First-principles data

Q: What does r2SCAN shifted to the HSE06 gap give for trigonal BaBiAsO₆ [P312]?
A: The onset of direct absorption at 1 per μm is 3.63 eV, the calculated onset above band gap is 0.44 eV, the onset of direct absorption at 10 per μm is 4.04 eV, the direct absorption at 589 nm is 0.00 per μm and the efficiency of an ideal solar cell 0.5 μm thick by direct absorption is 1.2 %.

Q: What does r2SCAN+rVV10 give for monoclinic La₆BiSb₂Se₃ [C2/m]?
A: The states at the Fermi level is 0.45 per eV per atom.

Task: estimate the r2SCAN result for tetragonal BaAgSF [P4/nmm].
Answer: shear modulus 26.7 GPa, Young's modulus 69.5 GPa, Poisson ratio 0.30, density 5.83 g/cm³, hydrostatic bulk modulus 57.7 GPa and universal anisotropy index 0.44

Task: estimate the r2SCAN result for cubic Rb₄Pa₃NpO₁₂ [Im3̄m].
Answer: net moment 0.0 μB per atom